Simulation summary

With TM, we obtain for Li substituting for Pd (site 2 of 3) in La2Pd4AuSb3 (C222) (1 in 12) (remark: doubtful: it includes the strain energy of another functional's geometry) a substitution energy E_sub of 0.0 eV.

Calculations on Sb substituting for Sn in Zr5Sn3Si (P63/mcm) (1 in 12) with r2SCAN yield a substitution energy E_sub of -0.5 eV.

With LDA, we obtain for the Ni_Co defect in UCoGa5 (No. 123) (1 in 4) a substitution energy E_sub of 0.0 eV.

With PBEsol, we obtain for the Ir_Si defect in chalcopyrite magnesium silicon diphosphide (No. 122) (1 in 10) a substitution energy E_sub of 1.7 eV.

With PBEsol, we obtain for the Ge_Si defect in cubic perovskite strontium metasilicate (1 in 8) a substitution energy E_sub of 2.9 eV.

Calculations on Ni substituting for Mn in V3MnGa2C2 (P3m1) (1 in 4) with r2SCAN yield a substitution energy E_sub of 0.7 eV.

Calculations on the Pb_In defect in AgInSTe (No. 24) (1 in 8) with r2SCAN yield a substitution energy E_sub of 1.2 eV.

With PET-OMat-S (machine-learned potential), we obtain for the Sb_Sn defect in ZrPt6Sn (No. 123) (1 in 4) a substitution energy E_sub of 1.0 eV.

With r2SCAN, we obtain for V substituting for Nb (site 2 of 2) in Nb2C (Pnma) (1 in 16) a substitution energy E_sub of 0.4 eV.

Calculations on the Ga_Al defect (13-fold site) in Mn2FeAl3 (No. 123) (1 in 12) with r2SCAN yield a substitution energy E_sub of 0.4 eV.

With PBEsol, we obtain for the Mo_Ti defect in Ti2ZnN MAX phase (1 in 16) a substitution energy E_sub of 1.5 eV.

Calculations on the Ag_Au defect (14-fold site) in BaAu8Zn4 (No. 12) (1 in 16) with PET-MAD-S 1.6 (machine-learned potential) (remark: doubtful) yield a substitution energy E_sub of 0.1 eV.

With r2SCAN+SOC, we obtain for the Bi_Mo defect (site 1 of 3) in Ti5Mo3N4 (No. 25) (1 in 6) (remark: doubtful: it includes the strain energy of another functional's geometry) a substitution energy E_sub of 4.0 eV.

Calculations on Au substituting for Si in beta-ZrSi (Cmcm) (1 in 12) with r2SCAN yield a substitution energy E_sub of 0.8 eV.

Calculations on B substituting for Sn in kesterite Cu2ZnSnSe4 (I-4) (1 in 4) with r2SCAN+SOC (remark: doubtful: it includes the strain energy of another functional's geometry) yield a substitution energy E_sub of 1.4 eV.

Calculations on the Sb_V defect (next to 3 S and 3 Se) in V2Pt2S3Se5 (No. 1) (1 in 4) with BEEF-vdW (remark: doubtful: it includes the strain energy of another functional's geometry) yield a substitution energy E_sub of 1.9 eV.

Calculations on the Hf_W defect (6-fold site) in Zr3W3Al2C4 (No. 164) (1 in 12) with PBEsol (remark: doubtful) yield a substitution energy E_sub of -2.0 eV.

Calculations on Ba substituting for K in KNa2CrO4 (I-42m) (1 in 4) with PBEsol yield a substitution energy E_sub of -1.6 eV.

Calculations on the Pb_As defect in Ca2AlGeAs (No. 2) (1 in 6) with PET-OMat-S (machine-learned potential) yield a substitution energy E_sub of 2.3 eV.

With PBEsol, we obtain for the Pb_Si defect (site 1 of 2) in 4H-carborundum (No. 186) (1 in 36) a substitution energy E_sub of 4.9 eV.

Calculations on the Hg_Ga defect (site 1 of 5) in Ga5AlP3As3 (No. 156) (1 in 15) with r2SCAN+rVV10+SOC yield a substitution energy E_sub of 1.7 eV.

With HSE06, we obtain for Br substituting for S (5-fold site) in SrCuInS3 (Cmcm) (1 in 18) (remark: doubtful: it includes the strain energy of another functional's geometry) a substitution energy E_sub of 0.5 eV.

Calculations on Pb substituting for In (site 3 of 6) in In6AsSb5 (P1) (1 in 18) with PET-OMAD-S (machine-learned potential) yield a substitution energy E_sub of 0.7 eV.

Calculations on the Sn_P defect (next to 4 In) in In7AlP2Sb6 (No. 6) (1 in 4) with r2SCAN+rVV10 yield a substitution energy E_sub of 0.8 eV.

With r2SCAN+D3(BJ), we obtain for the P_Se defect (site 9 of 10) in TaTi2Sn2Se10 (No. 156) (1 in 30) a substitution energy E_sub of 1.7 eV.

With vdW-DF3-opt1, we obtain for the Sc_Y defect in SrYCuS3 (No. 63) (1 in 6) (remark: doubtful: it includes the strain energy of another functional's geometry) a substitution energy E_sub of 0.5 eV.

With PET-OMat-S (machine-learned potential), we obtain for the Be_Pd defect in TaPd (No. 129) (1 in 16) a substitution energy E_sub of 1.2 eV.

Calculations on the Pb_B defect in BN (boron nitride) (No. 216) (1 in 27) with r2SCAN yield a substitution energy E_sub of 16.9 eV.

Calculations on the Rh_Cu defect in stannite-type Cu2HgSnSe4 (1 in 8) with r2SCAN yield a substitution energy E_sub of 1.3 eV.

Calculations on Ga substituting for Sn in TaFe2Sn (Fm-3m) (1 in 8) with PBEsol (remark: not the ground state) yield a substitution energy E_sub of -0.7 eV.

With HSE06, we obtain for the Pb_In defect in Li2AgInCl6 (No. 146) (1 in 4) a substitution energy E_sub of 1.8 eV.

With WC, we obtain for Tl substituting for In in TaRu2In (P4/mmm) (1 in 8) (remark: doubtful: it includes the strain energy of another functional's geometry) a substitution energy E_sub of 1.2 eV.